Computed values

Compound	Space group	Case	Method	G/A (ballistic) across (0001) [×10¹⁵ S/m²]	G/A (ballistic) across (10-10) [×10¹⁵ S/m²]	G/A (ballistic) across (11-20) [×10¹⁵ S/m²]	G/A (ballistic) across (10-11) [×10¹⁵ S/m²]
AgScGe	#189	at the r2SCAN equilibrium geometry	LAK	0.121	0.0592	0.0582	0.108